{"compound": "CuAu-ordered AlGaN₂", "method": "PET-OMAD-S (machine-learned potential)", "remark": "without LO-TO splitting", "highest Γ-point phonon frequency [cm⁻¹]": 679}
{"compound": "HfWMoC3", "space_group": "P3m1", "method": "PBEsol", "remark": "without LO-TO splitting", "highest Γ-point phonon frequency [cm⁻¹]": 669}